| Compound | Symmetry | Case | Theory | Result |
|---|---|---|---|---|
| Nb4B2SnTe | P-6m2, hexagonal | uniaxially strained by -1.2% along [11-20] | DFT-PBEsol | calculated band gap Eg 0.00 eV |
| PdSbAs | Pmn21 | - | DFT-HSE06 | formation energy from the elements -0.40 eV per atom |